Computed values

Cu3Au-type Ni₃Pt by DFT (r2SCAN) -> volume per atom 11.9 Å3/atom
Cu3Si2Bi3 (P1) by r²SCAN+rVV10 -> formation enthalpy 0.03 eV atom⁻¹
GeW2O7 (P21) by r²SCAN+U+rVV10 -> formation enthalpy -2.02 eV atom⁻¹
MnRhZrO₅ (Pbam, orthorhombic) by r²SCAN+U -> ρ_calc 6.35 g/cm3, ΔE vs. competing phases 124 meV atom⁻¹, DOS at the Fermi level 0.24 per eV per atom
spinel MgSc2Se4 (Fd-3m) by r²SCAN+rVV10 -> volume per atom 24.6 Å3/atom
FeSnSe3 (P21/m) by r²SCAN+rVV10 -> ρ_calc 5.62 g/cm3, ΔE vs. competing phases 58 meV atom⁻¹, cohesion energy 3.67 eV atom⁻¹, DOS at the Fermi level 0.44 per eV per atom
ScMoSbO6 (C2/c) by r²SCAN+rVV10 -> ρ_calc 5.22 g/cm3, ΔE vs. competing phases 40 meV atom⁻¹, cohesion energy 5.77 eV atom⁻¹
ZnHfWO6 (Pbcn) by r²SCANh -> calculated E_gap 4.65 eV
Na₁₇Nd₁₁Bi₈O₃₆ (Cm, monoclinic) by r²SCAN+rVV10 (remark: 4f moments left out) -> total magnetic moment per atom 0.00 μB/atom
WMo₂N (Pmma, orthorhombic) by DFT (r2SCAN) -> total magnetic moment per atom 0.00 μB/atom
BaSbAs₂ (C2/m, monoclinic) by r²SCAN+rVV10 -> ρ_calc 5.72 g/cm3, cohesion energy 3.55 eV atom⁻¹, DOS at the Fermi level 0.052 per eV per atom
ordered GaAs₀.₈P₀.₂ (P2₁, monoclinic) by r²SCAN+rVV10 -> total magnetic moment per atom 0.00 μB/atom
zinc-blende gallium monoarsenide (F-43m, cubic) by DFT (r2SCAN) -> electronic part of the relative permittivity at the r²SCAN level 11.64 [measured: electronic permittivity 10.89 (300 K)]
Fe₂Al₅Ge₃ (R-3m, rhombohedral) by DFT (r2SCAN) -> formation enthalpy -0.02 eV atom⁻¹
AuBe5-type ZrCu₅ by DFT (r2SCAN) -> ρ_calc 8.56 g/cm3, ΔE vs. competing phases 0 meV atom⁻¹, cohesion energy 4.32 eV atom⁻¹, DOS at the Fermi level 0.63 per eV per atom
LuCo(001) surface (I4₁/amd, tetragonal) by DFT (r2SCAN) -> surface energy per unit area 1.43 J m-2
Y2Mn2Cm2O5Te2F2 (C2) by hybrid DFT (HSE06) -> calculated E_gap 1.86 eV
BaPt5In2 (C2/m) by DFT (r2SCAN) -> formation enthalpy -0.63 eV atom⁻¹
AgBaOF (P4/nmm) by a learned potential, on a structure that the potential relaxed and DFT didn't -> volume of the MLFF-optimized structure without DFT optimization 16.83 Å3/atom, energy of formation ΔEf from a machine-learned interatomic potential at the geometry optimized with that potential rather than DFT -2.186 eV atom⁻¹, ΔE_MLIP vs. competing phases (MLIP-relaxed, not DFT-relaxed) 219 meV atom⁻¹
LaMnGa₃ (Pm-3m, cubic) by SCAN -> total magnetic moment per atom 0.00 μB/atom
Rb7TlGe7SiTe12 (P1) by r²SCAN+rVV10 -> volume per atom 36.1 Å3/atom
Ni₆Fe₁₀O₂₁ (P-3, trigonal) by r²SCAN+U -> modulus of rigidity 92 GPa, Young modulus 239 GPa
Ta₂MoO₇ (C2/c, monoclinic) by r²SCAN+U -> volume per atom 11.9 Å3/atom
WN2O7 (P-1) by r²SCAN+rVV10 -> formation enthalpy -1.04 eV atom⁻¹
Ni₂Pd₁₁Sb₂(001) surface (C2/m, monoclinic) by DFT (r2SCAN) -> surface energy per unit area 1.26 J m-2
Mo₂MnB₂ (P4/mbm, tetragonal), double counting: fixed, kelvin: 600 by PBEsol+DMFT at 600 K with a fixed double counting, paramagnetic -> DMFT spectral gap in the paramagnetic state 0.0 eV, long-time μ_loc (DMFT) 2.20 μB, instantaneous local moment from dynamical mean-field theory 2.72 μB
KBa₂Nb₂MoO₉ (Cmcm, orthorhombic) by hybrid DFT (HSE06) -> calculated minimum direct energy gap 1.29 eV
V₃C₂ (Cmcm, orthorhombic) by DFT (r2SCAN) -> ρ_calc 6.06 g/cm3, ΔE vs. competing phases 27 meV atom⁻¹, cohesion energy 6.44 eV atom⁻¹, DOS at the Fermi level 0.45 per eV per atom
Ba2Fe3CdAs4 (P4/nmm) by DFT (r2SCAN) -> formation enthalpy -0.68 eV atom⁻¹
V₃Tc₂C₃ (I4/mmm, tetragonal) by DFT (r2SCAN) -> modulus of rigidity 184 GPa, Young modulus 460 GPa
FeCuGe (Pbcm) by DFT (r2SCAN) -> bulk elastic modulus 120 GPa
MnGe₂ (Pmmm, orthorhombic) by DFT (r2SCAN) -> highest magnetic moment on any atom 3.17 μB, magnetisation μ0M 0.00 T, absolute value of the spin polarization at EF 0.00 %, energy of the lowest non-ferromagnetic order relative to the ferromagnetic state -114.9 meV per magnetic atom